Simulation summary

According to r2SCAN+U, Ti5O8 in Cmcm has a formation energy of -3.2 eV/atom.